Computed values

Hf2S3Te, sheet by HSE => E_vac − E_CBM 4.81 eV